{"formula": "beta-Ga₂O₃", "sg": "No. 12", "case": "W incorporated on the Ga sublattice (W_Ga), charge +2, spin 1/2, on the Ga site with 6 O at a mean 2.00 Å, about Cs symmetry, nucleus: O with 1 W at 1.91 Å and 2 Ga at 1.93 Å, 1.91 Å from the atom with the most spin", "xc": "PBEsol on HSE06 geometries", "¹⁷O Fermi contact term [MHz]": 2.09, "anisotropic ¹⁷O hyperfine coupling constant b (A∥ = a + 2b) [MHz]": 1.59, "nuclear quadrupole coupling constant of ¹⁷O [MHz]": 3.63, "Voronoi spin population of the atom [electrons]": -0.004}
{"formula": "Ru(0001) with one fcc-bound H atom per top-layer Ru atom", "case": "N atom (in C10H31N5Ta, which has no bond to the surface; bonded to 2 C and Ta; N-C 1.45 Å, N-Ta 1.99 Å; one of 3 alike) of reacted Ta(NMe2)5 (turned into C10H31N5Ta (with H from the slab, with no bond to the surface)), surface coverage 0.99 nm⁻²", "xc": "PBEsol ΔSCF on r2SCAN+rVV10 geometries", "remark": "not checked against measurements; other products may be lower; the hole is probably overscreened in this small cell; a charge-transfer final state, so the main line may lie higher", "ΔBE(N 1s) vs. the mean BE of inequivalent N atoms bonded to 2 C and Ta in Ta(NMe2)5(g), after adding the work function Φ of the adsorbate-free surface [eV]": 2.06}
{"formula": "gaseous MoO2HCl", "case": "name: chlorohydridodioxomolybdenum", "xc": "binary-encounter-Bethe (BEB) theory on Hartree-Fock orbitals with an ωB97M-V threshold", "remark": "not checked against measurements; Hartree-Fock's electronic state may differ from DFT's", "total EI cross section (15 eV) [Å²]": 0.610, "total EI cross section (20 eV) [Å²]": 2.58, "total EI cross section (30 eV) [Å²]": 5.68, "total EI cross section (50 eV) [Å²]": 8.45, "total EI cross section (70 eV) [Å²]": 9.30, "total EI cross section (100 eV) [Å²]": 9.39}
{"formula": "(0001) surface of β-Si₃N₄ with 6.0 OH and 6.0 NH groups per square nanometre", "case": "tetrakis(dimethylamido)hafnium adsorbed on a full inhibitor layer of (dimethylamino)trimethylsilane (bound by SiMe3(NMe2) + H* → SiC3H9* + C2H7N; 2.0 per nm²), 1.50 nm² of surface per supercell", "xc": "optB88-vdW//r2SCAN+rVV10", "remark": "not checked against measurements; the slab has a lower form", "molecular E_ads, negative for exothermic adsorption [eV]": -0.71}
{"formula": "amorphous oxide with a metal composition of In:Ga:Zn = 1:2:1", "case": "In atom (with a share of the trapped electrons; neighbours O at 2.09, 2.18, 2.24, 2.33 and 2.39 Å; nearest metal Ga at 2.59 Å; 1.96 Å from the defect) at an O vacancy (charge 0; the missing O was bonded to 1 In, 1 Ga and 1 Zn; nearest metals Ga at 1.6 Å, Zn at 1.8 Å, In at 2.0 Å, Zn at 3.4 Å and Ga at 3.5 Å)", "xc": "DFT (r2SCAN)", "remark": "a learned potential made the glass", "sphere-projected s population difference for the same atom (defective minus defect-free)": 0.07}
{"formula": "amorphous silicon oxycarbide with 9% C and no H (modelled as Si42C10O64)", "case": "reaction Si-O + H2O → Si-OH + H-O of one molecule with one Si-O bond, at the bond with the lowest transition state found", "xc": "PBE0-D3(BJ) on r2SCAN+rVV10 geometries", "remark": "barely checked against measurements; the glass is a bond-switching model; probably about 0.2 eV too low, to judge by coupled cluster on molecules", "energy barrier relative to the most stable pre-reaction complex at the bond [eV]": 0.33}
{"formula": "clean Mo(110)", "case": "surface Mo atom (bonded to 10 Mo, and to O of the adsorbate; 0.1 Å above the adsorbate-free surface's top heavy atom; one of 3 alike) beside reacted RuO4 (split into ORu (on Mo) and 3 × O (on Mo)), surface coverage 0.89 nm⁻²", "xc": "RPBE ΔSCF on r2SCAN+rVV10 geometries", "remark": "its lab check passed, but had no case like this; other products may be lower", "Mo 3d5/2 binding energy (referenced to the Fermi level, calibrated to one measured line) [eV]": 227.98, "Mo 3d5/2 CLS relative to the substrate component [eV]": 0.08}
{"formula": "fluorinated (1̄11) facet of m-HfO₂ carrying 18.3 F per square nanometre", "case": "ligand transfer F* + SiCl4 → Cl* + SiFCl3, which hands Cl to a top Hf atom (originally bonded to 5 F and 3 O; already with 2 Cl in place of as many F; already 2.8 Å from its original site), periodic surface cell, 1.31 nm² in area", "xc": "HSE06-D3(BJ)//r2SCAN+rVV10", "remark": "not checked against measurements; other bonds change too; the starting surface has a lower form; the surface is metastable, as it has a lower form", "ΔE (separated reactants → separated products) [eV]": -0.06, "desorption energy of the volatile product [eV]": 0.95}
{"formula": "bare Cu(111)", "case": "SiH4 adsorbed, 0.88 nm² cell, gas at 10 Pa", "xc": "transition-state theory on optB88-vdW//r2SCAN+rVV10", "remark": "not checked against measurements", "log10 of the equilibrium fractional coverage by the intact molecule at 250 °C, ignoring reactions": -10.4}
{"formula": "LiTaO₃", "sg": "No. 161", "case": "decohesion between adjacent (112̄0) planes, LiNbO3-type structure, a cut that shares one atomic plane's atoms between the two sides, with Li and Ta outermost on both sides", "xc": "DFT (r2SCAN)", "longitudinal elastic constant normal to the plane [GPa]": 249}
{"formula": "amorphous InGaZnO4 of low density (4.75 g/cm³)", "case": "O atom (bonded to 2 In, 1 Ga and 1 Zn at 1.94 to 2.32 Å), defect-free, quenched sample 3", "xc": "HSE06 on r2SCAN geometries", "remark": "such values missed their lab check; a learned potential made the glass", "¹⁷O C_Q [MHz]": 1.93}
{"formula": "pristine RuAl(110)", "case": "O atom (bonded to Ru, and to Al and 2 Ru of the surface; one of 4 alike) of intact adsorbed RuO4, surface coverage 1.00 nm⁻²", "xc": "r2SCAN+rVV10", "remark": "partly dissociated, with a bond stretched by over 18%; at best metastable, as a reacted form is lower", "length of the O–Ru bond [Å]": 2.05, "adsorbate–surface O–Al bond length [Å]": 2.02, "minimum adsorbate–substrate bond length d(O–Ru) [Å]": 2.08, "longest O–Ru bond length to the surface [Å]": 2.11, "height relative to the topmost heavy atom of the surface before adsorption [Å]": 1.4}
{"formula": "isolated neutral O–O atom pair", "case": "lowest state found, impact parameter b = 0, vs. Ecm", "xc": "scalar-relativistic PBE0", "remark": "not checked against measurements; the basis may hold a barely bound electron too tightly", "internuclear separation at closest approach for E = 30 eV [Å]": 0.722}
{"formula": "amorphous oxide with a metal composition of In:Ga:Zn = 4:2:3", "case": "In atom (bonded to 5 O; to 6 O without the defect; 2.58 Å from the defect) at interstitial H (charge -1; as a hydroxyl; nearest metals Zn at 2.4 Å, In at 2.6 Å, In at 2.6 Å, In at 3.0 Å and In at 3.0 Å)", "xc": "DFT (r2SCAN)", "remark": "such values missed their lab check, which had only other elements; a learned potential made the glass; it may ionize in a larger cell; metals trap two of the electrons, and in HSE06 such forms are almost never as stable as charge +1; includes a lasting rearrangement of the glass", "¹¹⁵In nuclear quadrupole coupling constant (C_Q) [MHz]": 173, "quadrupolar asymmetry parameter ηQ": 0.82}
{"formula": "(OH + H)/Si₀.₅Ge₀.₅(100) (Si–OH and Ge–H on each dimer, alternate sides of the row)", "case": "Mo atom (in Cl2HMoO2; bonded to 2 O, H and 2 Cl, and to Ge of the surface) of reacted MoO2Cl2 (split into Cl2MoO (on Ge and H) and O (on Ge and Si)), surface coverage 0.82 nm⁻²", "xc": "r2SCAN ΔSCF on r2SCAN+rVV10 geometries", "remark": "its lab check passed, but had no case like this; one random arrangement of the alloy; its calibration, in a metal, may not carry over; other products may be lower; less sure, as electrons probably drifted into a level that the hole pulls down; less sure for a transition metal in a compound", "Mo 3d5/2 BE (vs. E_vac of the adsorbate-free surface, one-point calibration to experiment) [eV]": 234.53}
{"formula": "OH-terminated amorphous Al₂O₃ (7.2 OH nm⁻²)", "case": "reaction C2H5S* → C2H4 + S* + H* at a full inhibitor layer of ethanethiol (bound by EtSH + OH* → C2H5S* + H2O; 4.5 per nm²), 1.11 nm² of surface per supercell", "xc": "r2SCAN+rVV10", "remark": "one patch of a glass that a learned potential made; the slab has a lower form", "dTS(H–O) of the bond formed in the reaction [Å]": 1.29, "S–C separation at the saddle point for the bond that breaks [Å]": 2.69, "C–H separation at the saddle point for the bond that breaks [Å]": 1.37, "lower bound on the imaginary frequency of the transition state [cm⁻¹]": 1014}
{"formula": "O-deficient site (V_O) with added N close to the a-Al₂O₃/a-InGa₃Zn₂O₈ interface", "case": "0.7 Å deep in a-Al₂O₃, measured from interface 1", "xc": "hybrid DFT (HSE06)", "remark": "one site in one model; the glass itself may hold the carrier; a lower electronic state wasn't relaxed; includes a wider rearrangement of the stack; its depth differs with its charge; this method missed its lab check", "Et − Ev (+3/+2), a-InGa₃Zn₂O₈ [eV]": 0.74}
{"formula": "clean InAs (110) facet", "case": "reaction Be (adatom) + In (top layer) → Be (top layer) + In (adatom) (an adatom's exchange into the top layer), slab model with a 1.57 nm² lateral cell", "xc": "r2SCAN+rVV10", "Bader atomic charge Q(Be) of the reacting atom in the transition-state structure [e]": 1.41, "Bader atomic charge Q(In) of the reacting atom in the transition-state structure [e]": 0.01}
{"formula": "Si(100)-(2×1) with one F on each dimer atom and adsorbed Cl₂", "case": "coverage 0.85 per nm², reacted: split into 2 × Cl (on Si), 1 Cl-Cl bond opened", "xc": "HSE06-D3//r2SCAN+rVV10", "remark": "not checked against measurements; other products may be lower", "adsorption energy with surface reaction, referenced to the gas-phase molecule (exothermic negative) [eV]": -3.72}
{"formula": "Ca₂Pd₂Cd", "sg": "No. 71", "case": "r²SCAN geometry, a < b < c setting", "xc": "r2SCAN + Boltzmann transport with a constant mean free path", "remark": "this method missed its lab check; the bands' parts of the mean Hall coefficient nearly cancel, so unequal scattering could change even its sign", "Hall carrier density at 295 K from the absolute value of the average Hall coefficient [×10²² cm⁻³]": 17.6, "Hall mobility at 295 K divided by the mean free path in nm [cm²/(V s)]": 0.252}
{"formula": "single gas-phase pair of neutral Zn and Nb atoms", "case": "energy: CM frame, scattering: classical, potential: repulsive part, state: lowest found", "xc": "scalar-relativistic Hartree-Fock", "remark": "not checked against measurements", "σMT(E = 100 eV) [Å²]": 4.18, "σMT(E = 300 eV) [Å²]": 2.54, "σMT(E = 1000 eV) [Å²]": 1.40, "σMT(E = 3000 eV) [Å²]": 0.755}
{"formula": "AuAl₂", "sg": "No. 225", "case": "C at a vacancy trap on the Au sublattice, nearest neighbors of C: 6 Al", "xc": "DFT (r2SCAN)", "nearest C–Al separation [Å]": 2.21, "off-center displacement of C from the vacancy at the nearest ideal Au site [Å]": 0.38}
{"formula": "isolated neutral Kr–Kr atom pair", "case": "lowest electronic state found, unrestricted calculation", "xc": "scalar-relativistic r2SCAN", "⟨S^2⟩ at 1.3 Å separation": 0.00, "⟨S^2⟩ at 1.4 Å separation": 0.00, "⟨S^2⟩ at 1.5 Å separation": 2.00, "⟨S^2⟩ at 1.6 Å separation": 0.00, "⟨S^2⟩ at 1.8 Å separation": 0.00, "⟨S^2⟩ at 2 Å separation": 0.00}
{"formula": "clean W(110)", "case": "surface W atom (bonded to H and 10 W, and to C and Al of the adsorbate; 0.1 Å above the adsorbate-free surface's top heavy atom) beside reacted AlEt3 (split into C2H5Al (on W) and 2 × C2H5 (on W)), surface coverage 0.88 nm⁻²", "xc": "PBEsol ΔSCF on r2SCAN+rVV10 geometries", "remark": "its lab check passed, but had no case like this; other products may be lower", "W 4f7/2 binding energy (referenced to the Fermi level, calibrated to one measured line) [eV]": 31.35, "W 4f7/2 CLS relative to the substrate component [eV]": -0.04}